Computed values

Calculations on FeCo₂Ni (P4/mmm) with WC yield a D(E) averaged from about 0.2 eV below to about 0.2 eV above EF of 0.948 states/eV per atom, a Fermi-surface average of vF of 3.227 10⁵ m/s, a spin polarization around the Fermi energy of -50.54 % and a maximum atom-resolved spin moment of 2.615 Bohr magnetons.

With r²SCAN, we obtain for YRh₂GaSi (P4/nmm) a D(E) averaged from about 0.2 eV below to about 0.2 eV above EF of 0.608 states/eV per atom, a G_VRH of 44.00 GPa, an E_Hill of 120.7 GPa, an elastic stiffness constant C11 of 195.9 GPa, an elastic stiffness constant C12 of 136.3 GPa and an elastic stiffness constant C13 of 135.8 GPa.